## La₂(CN₂)₃ [C2/m, #12]
DFT (r2SCAN) results
density: 4.00 g/cm^3
energy above the convex hull of competing phases: -335 meV/atom
cohesive energy E_c: 6.33 eV atom⁻¹

## Cu₂CdSiS₄ (010) [Pmn2₁]/ZnS (10-10) [P6₃mc] interface
r²SCAN+rVV10 results
work of interfacial separation: 0.551 J m-2
shortest distance across the interface: 2.29 angstrom
dipole-induced potential shift at the interface: -0.314 eV

## CsICl₂ (01-12) [R-3m]/Bi₂MoO₆ (120) [Pca2₁] interface
r²SCAN+rVV10 results
work of interfacial separation: 0.349 J m-2
shortest distance across the interface: 2.93 angstrom
dipole-induced potential shift at the interface: -0.321 eV

## Cr(110) on CaO(001) (rock salt structure)
r²SCAN+rVV10 with HSE06 band edges results
n-type Schottky barrier: 2.01 eV